{"compound": "trigonal Ga3InTeSe3", "space_group": "No. 156", "system": "at 3 GPa", "method": "MACE-MPA-0+D3(BJ) (machine-learned potential)", "volume [Å^3/atom]": 25}
{"compound": "cubic CuLa", "space_group": "No. 221", "method": "PET-OMAD-S (machine-learned potential)", "isotropic aggregate VP [km/s]": 3.331, "transverse sound velocity vt of the polycrystalline aggregate [km/s]": 1.382, "θD^el [K]": 164.0}
{"compound": "orthorhombic PbBa", "space_group": "No. 63", "method": "revPBE", "density of states N(E) averaged over approximately EF ± 0.2 eV [states/eV per atom]": 0.363, "mean Fermi speed [10⁵ m/s]": 4.759}
{"compound": "tetragonal Al3AsSb2", "space_group": "No. 119", "method": "PBEsol", "remark": "without LO-TO splitting", "highest-frequency Γ mode without LO–TO splitting [cm^-1]": 349}